Computed values

Co1 F6 Fr1 (space group P$\bar{1}$) was studied in r2SCAN+U, where its average Bader volume of Fr equals 39.2 Å³, its average Bader volume of Co equals 5.7 Å³ and its average Bader volume of F equals 15.1 Å³.

C$_9$H$_{17}$B$_{10}$NO (space group P$\bar{1}$) was studied in r2SCAN+rVV10, where its average Bader volume of C equals 10.2 Å³, its average Bader volume of H equals 9.1 Å³, its average Bader volume of B equals 6.0 Å³, its average Bader volume of O equals 18.3 Å³ and its average Bader volume of N equals 13.7 Å³.

La2 N1 Pd1 (space group Cmcm) was studied in r2SCAN meta-GGA, where its average Bader volume of La equals 22.4 Å³, its average Bader volume of Pd equals 25.3 Å³ and its average Bader volume of N equals 17.7 Å³.

Br2 Eu1 O2 Sr1 V1 (space group I4mm) was studied in r2SCAN+U, where its average Bader volume of Sr equals 17.2 Å³, its average Bader volume of Eu equals 18.8 Å³, its average Bader volume of V equals 10.2 Å³, its average Bader volume of O equals 13.0 Å³ and its average Bader volume of Br equals 33.5 Å³.

Within r2SCAN meta-GGA, Ge13 Ir4 Pr3 (space group Pm$\bar{3}$n) is found to have an average Bader volume of Pr of 18.9 Å³, an average Bader volume of Ir of 20.7 Å³ and an average Bader volume of Ge of 18.4 Å³.

Cr1 F1 Fe1 O4 (space group C2/c) was studied in r2SCAN+U, where its average Bader volume of Fe equals 7.4 Å³, its average Bader volume of Cr equals 7.1 Å³, its average Bader volume of O equals 15.8 Å³ and its average Bader volume of F equals 14.7 Å³.

Within r2SCAN meta-GGA, Fe6 Pt5 Rh1 (space group Immm) is found to have an average Bader volume of Fe of 10.1 Å³, an average Bader volume of Rh of 15.8 Å³ and an average Bader volume of Pt of 17.9 Å³.

GeSe (germanium monoselenide) (space group Imm2) was studied in r2SCAN+rVV10, where its average Bader volume of Ge equals 22.4 Å³ and its average Bader volume of Se equals 28.3 Å³.